AlN, S_N, charge state +1
functional: r2SCAN + T-matrix
remark: not checked against measurements; the defect's scattering is probably a little low; a weak resonance can come from the cell's size
resonant frequency of phonon–defect scattering: 5.2 THz

O vacancy with added H and F near the interface of amorphous Al2O3 on bixbyite In2O3(001), within non-crystalline Al2O3, 0.1 Å from interface no. 1
functional: DFT-HSE06
remark: one site in one model; a nearby site is lower; a lower state of another sort isn't counted; a lower structure may be missing; not checked against measurements
passivation reaction energy (negative if exothermic) exchanging atoms with H2 molecules and F2 molecules (Fermi level at mid-gap of bixbyite In2O3): -5.05 eV
passivation reaction energy (negative if exothermic) from HF (Fermi level at mid-gap of bixbyite In2O3): -2.15 eV

amorphous Ga-Zn mixed oxide with a molar Ga-to-Zn ratio of 1:5, O atom (bonded to 1 Ga and 2 Zn; 3.03 Å from the defect) at an O vacancy holding one H (charge +1; as H on metal; the missing O was bonded to 4 Zn; nearest metals Zn at 1.7 Å, Zn at 2.1 Å, Zn at 2.8 Å, Zn at 3.2 Å and Zn at 3.6 Å)
functional: HSE06 on r2SCAN geometries
remark: such values missed their lab check; a learned potential made the glass; includes a lasting rearrangement of the glass
C_Q (e²qQ/h) of ¹⁷O: 5.23 MHz

adsorbate-free Ta(110) surface, ordered monolayer of the thiol C8H18S (R-SH → RS* + ½ H2, R = octyl), packing density 5.21 molecules/nm², 2 per supercell
functional: r2SCAN+rVV10 on rev-vdW-DF2 geometries
remark: not checked against measurements
energy of reaction per attached molecule starting from the unfunctionalised substrate and the gas (negative if downhill): -3.48 eV
work function Φ of the uncoated substrate: 5.02 eV

α-cristobalite SiO2(101) surface with 4.9 single silanol groups per nm², band of the Si-O stretch of OH bonded to Si (mixed with the bend of OH bonded to Si; motion of the slab's own bonds; 4 modes per cell) at the reacting site before the step O-H* + Hf(NEtMe)4 → O-Hf(NEtMe)3* + HNEtMe, 1.6 nm² surface cell
functional: rev-vdW-DF2
remark: such values missed their lab check in r2SCAN+rVV10
harmonic vibrational frequency (intensity-weighted average): 893 cm-1

CoI2 in No. 12
functional: r2SCAN+rVV10//rev-vdW-DF2
remark: not checked against measurements; open d shells are described poorly without a U
ΔfG at T = 200 °C, harmonic, referenced to Co(s) + I2(g) at p(I2) = 1 bar: -0.212 eV/atom
ΔfG at T = 300 °C, harmonic, referenced to Co(s) + I2(g) at p(I2) = 1 bar: -0.162 eV/atom
ΔfG at T = 400 °C, harmonic, referenced to Co(s) + I2(g) at p(I2) = 1 bar: -0.112 eV/atom

ZnInGaO4 in R3m, Be on In's site
functional: DD-RSH-CAM
remark: a charge may not be stable; the carriers may be the host's own; the host's gap may be too wide; this method missed its lab check
(+3/+2) level relative to the valence band maximum: 1.74 eV
(+3/+2) level's depth below the conduction band minimum: 2.72 eV

gas-phase DI process e⁻ + Cr(CO)5 → 2e⁻ + Cr(CO)4⁺ + CO
functional: B2GP-PLYP-D3(BJ)//ωB97X-D3(BJ)
remark: this method's mean absolute error is over its lab check's limit; a ground state's spin is unsure
thermochemical onset at 0 K: 9.73 eV

Cu(110) surface carrying 8.4 adsorbed iodine atoms per nm², with no termination before adsorption, 0.72 nm² supercell
functional: r2SCAN+rVV10
remark: a rebuilt layer, which a real surface needn't reach; from a provisional projection
ICOHP_avg,before of retained Cu–Cu back bonds for surface Cu that ends up bonded to 1 added I: -0.87 eV
final-state average ICOHP of the unbroken back bonds to Cu of surface Cu atoms having 1 added I neighbors: -0.85 eV

hydroxylated bixbyite In2O3(111), with 3.4 bridging OH per nm², surface In atom (bonded to 5 O; 1.5 Å below the adsorbate-free surface's top heavy atom) beside the adsorbed product of the step O-H* + Hf(NEtMe)4 → O-Hf(NEtMe)3* + HNEtMe, coverage 0.56 per nm²
functional: HSE06 ΔSCF on r2SCAN+rVV10 geometries
remark: its lab check passed, but had no case like this; its calibration, in a metal, may not carry over; the product may have lower forms; less sure, as electrons probably drifted into a level that the hole pulls down
In 3d5/2 XPS binding energy referred to the vacuum level of the surface before adsorption and calibrated to a single measured peak: 448.76 eV

gaseous ZnEt(OSiMe3)⁺, doublet, cation of: ethyl(trimethylsiloxo)zinc
functional: ωB97X-D3(BJ)
centre-to-ligand Zn–C distance: 1.928 angstrom
d(Zn–O): 1.825 angstrom
angle C-Zn-O: 179 deg

decomposition of surface-bound SiF(CH3)3 to surface-bound Si(CH3)3 and fluorine adatom on Mo(110)
functional: harmonic transition-state theory on RPBE//rev-vdW-DF2
remark: the reactant is unbound in this method, so this means little
200 °C forward rate constant, log10(k/s⁻¹): -0.5
300 °C forward rate constant, log10(k/s⁻¹): 1.5
400 °C forward rate constant, log10(k/s⁻¹): 2.9

reaction Ru(PhEt)(chd)* + O* → Ru(chd)* + cyclo[C(CH2CH3)(O)CHCHCHCHCH]* on Ru(0001) precovered with 7.5 O per nm², 1.59 nm² cell, PhEt: ethylbenzene, chd: 1,3-cyclohexadiene
functional: RPBE//rev-vdW-DF2
remark: only an estimate, as no saddle converged
activation energy relative to the separately adsorbed reactants: 2.21 eV

gas-phase dissociative electron attachment e⁻ + Si(OMe)2(OiPr) → Si(OMe)(OiPr) + OCH3⁻
functional: r2SCAN-D4//ωB97X-D3(BJ)
remark: not checked against measurements
thermochemical onset at 0 K: 1.50 eV

amorphous In-Ga mixed oxide with a molar In-to-Ga ratio of 3:1, O atom (of a hydroxyl; neighbours Ga at 1.91 Å (which has 4 O), In at 2.22 Å (6 O), In at 2.27 Å (6 O); H at 0.994 Å; 0.99 Å from the defect) at interstitial H (charge +1; as a hydroxyl; nearest metals Ga at 2.3 Å, In at 2.6 Å, In at 2.8 Å, In at 3.0 Å and In at 3.0 Å)
functional: LAK on r2SCAN geometries
remark: such values missed their lab check; a learned potential made the glass
C_Q (e²qQ/h) of ¹⁷O: -5.19 MHz
asymmetry parameter of the nuclear quadrupole interaction: 0.31

beta-Si3N4 in No. 176, P_Si, total magnetization (μB): 1 for q = -2, 0 for q = -3
functional: HSE06 + one-dimensional multiphonon theory
remark: it has rearranged away from the named sites; one charge is never the lowest (negative U); the repulsion is overstated; such values missed their lab check badly, and real capture can be far faster
electron capture cross-section σn at room temperature via direct multiphonon emission, defect charge q = -2 before capture: 2.3e-20 cm²
electron capture cross-section σn at 150 K via direct multiphonon emission, defect charge q = -2 before capture: 8.1e-22 cm²
electron capture cross-section σn at 450 K via direct multiphonon emission, defect charge q = -2 before capture: 1.1e-19 cm²
electron capture coefficient Cn at room temperature by direct multiphonon capture, initial charge state -2: 3.2e-13 cm³/s
Ea of the electron capture cross section around 300 K, defect initially in charge state -2: 0.11 eV

gas-phase protolysis RuCp2 + N2H4 → Ru(NH2NH)Cp + CpH
functional: PBE0-D3(BJ)//ωB97X-D3(BJ)
remark: the same calculation in ωB97M-V missed its lab check on transition metals' reaction enthalpies
298 K reaction enthalpy: 232.1 kJ/mol

first intermediate in the aqueous cleavage of the Ge-F bond of [GeF4-F]⁻ by water, 3 further explicit waters, in pure water, associative path; at this point: adduct
functional: B3LYP-D4/C-PCM
interatomic distance r(Ge-F) for the bond to the departing group: 1.831 angstrom
new Ge–O bond length: 1.967 angstrom
bond angle between the newly attached and departing groups: 88 deg

HfO2:Ce (Pca2₁, Ce on 6.25% of cation sites), polar-phase (111) in-plane lattice, ε∥ = -1%, this phase in its lowest-energy epitaxial orientation, single quasirandom Hf30Ce2O64 supercell
functional: DFT-r2SCAN
remark: not checked against measurements
energy above the polar Pca2_1 film: 0.0 meV per formula unit

isolated neutral Zn–Ga diatomic system, collision treated classically, repulsive wall only, lowest state found, as a function of relative translational energy
functional: scalar-relativistic CCSD(T)
remark: not checked against measurements
momentum-transfer cross section at 100 eV: 3.62 Å²

the gas-phase reaction Ga(dmp) → Ga + dmp, dmp: 3-dimethylaminopropyl
functional: a collision-limit estimate on CCSD(T)//PBE0-D3(BJ)
remark: not checked against measurements
log10 of the upper limit to the high-pressure-limit rate constant (s⁻¹) at 200 °C: -14.8
log10 of the upper limit to the high-pressure-limit rate constant (s⁻¹) at 300 °C: -9.2
log10 of the upper limit to the high-pressure-limit rate constant (s⁻¹) at 400 °C: -5.2

SiMe3(OMe) adsorbed on bare Cu2O(111), coverage 0.81 per nm², intact
functional: r2SCAN+rVV10
net charge of the adsorbed species by Bader partitioning: 0.05 e
vacuum level shift ΔE_vac due to adsorption: -0.96 eV

clean (110) surface of RuAl, Cl atom (in ClSi; bonded to Si) of reacted Si2Cl6 (split into Cl3Si2 (on Ru) and 3 × Cl (on Al and Ru)), surface coverage 1.00 nm⁻²
functional: r2SCAN ΔSCF on r2SCAN+rVV10 geometries
remark: not checked against measurements; other products may be lower
Cl 2p3/2 binding energy plus the adsorbate-free surface's work function minus the 2p3/2 binding energy of Cl bonded to Si in gaseous Si2Cl6: -2.30 eV
Cl 2p3/2 XPS shift due to initial-state effects, relative to Si-bound Cl in Si2Cl6 vapor, after adding the work function of the surface without adsorbate: -0.09 eV
final-state contribution to the Cl 2p3/2 core-level shift relative to Cl bonded to Si in gas-phase Si2Cl6, with the work function of the adsorbate-free surface added: -2.21 eV

gaseous Et2O⁺, doublet, cation of: diethyl ether
functional: ωB97X-D3(BJ)
highest Hirshfeld spin population on one CH3 group: 0.02
lowest net spin Nα − Nβ on one CH2 group (Hirshfeld partitioning): 0.17
highest Hirshfeld spin population on one CH2 group: 0.20
Hirshfeld Nα − Nβ for the O atom: 0.61

Sc-substituted AlN in the layered hexagonal phase, kept flat, with Sc at 37.5% cation-site occupancy, stress-free, Al30Sc18N48 SQS supercell, one configuration
functional: DFT-r2SCAN
remark: not checked against measurements
E − Ewz: 66.5 meV per formula unit

thermal ALD recipe for IrAl that alternates Ir(CH2CHCH2)(CO)3 (first) and AlH3(N(CH3)3) (second) on (110)-oriented, Al/Ir-terminated IrAl, doses: 10 Pa for 2 s then 100 Pa for 10 s, with 5 s purges
functional: a mean-field microkinetic model on rev-vdW-DF2 (worse than guessing on published processes)
remark: this model missed its lab check; growth from the precursor alone may be false; the model has no sink for the precursor's carbon, so any that stays limits growth; by-products leave only because the model's crowding weakens their binding; the cycles deposit an excess of the co-reactant's metal, with solid AlN favoured; the co-reactant alone keeps depositing its own metal
net Al gain per ALD cycle at a substrate temperature of 100 °C: 1.9 atoms/nm²
net Ir gain per ALD cycle at a substrate temperature of 100 °C: 0.018 atoms/nm²

bare TiN(100) slab, reaction [C4H7O]* + Mo(NtBu)2(NMe2)2 → NMe2* + [C4H7O]Mo(NtBu)2(NMe2)* (Mo(NtBu)2(NMe2)2 = bis(tert-butylimido)bis(dimethylamido)molybdenum) at a full inhibitor layer of butanal (bound by butanal → C4H7O* + ½ H2; 5.6 per nm²), less one molecule per cell,, surface cell area 1.78 nm²
functional: r2SCAN+rVV10
remark: not checked against measurements; an unconfirmed saddle
ETS − E(separated reactants): 1.26 eV
reaction barrier from the adsorbed state: 2.09 eV

[Co(NH3)5(H2O)]³⁺ in aqueous solution, S = 0 state in an octahedral environment
functional: B3LYP-D4/C-PCM with no outer waters
length of the O–H bond to the most positive H atom: 0.973 angstrom
ZPE: 595.0 kJ/mol
number of atoms coordinated to Co: 6

Ti in No. 194, migration of the fluorine interstitial, highest saddle point along the three-dimensional migration path, F with 4 Ti in its first coordination shell
functional: DFT-r2SCAN
remark: rough, from a coarse k-mesh
V_rel: 12.6 Å³

ZnO, C_O, charge +1, spin 3/2, about C3v symmetry, nucleus: Zn with 4 O at 1.97 Å, 3.24 Å from the atom with the most spin
functional: PBEsol on HSE06 geometries
remark: this charge is never the stable one; the isotropic part lacks core polarization
a_iso(⁶⁷Zn): -1.76 MHz
axial hyperfine parameter b(⁶⁷Zn) (where A∥ = a + 2b): 0.10 MHz

the aqueous conversion of [ZrBr(OH)3(H2O)2] (distorted octahedral, singlet) to [ZrBr(OH)3(H2O)] (trigonal bipyramidal, singlet), balanced by liquid water
functional: PBE0-D3(BJ)/SMD//B3LYP-D4 with no outer waters
remark: not checked against measurements
standard-state Gibbs free energy change (25 °C): 21.1 kJ/mol

SrF2(111), reaction Sr(Me2amd)* + F* → Sr vacancy + SrF(Me2amd)(g) (Me2amd = N,N'-dimethylacetamidinate) at a top Sr atom (originally bonded to 7 F), 1.29 nm² cell
functional: r2SCAN+rVV10
remark: not checked against measurements
E_des of the etch product: 5.79 eV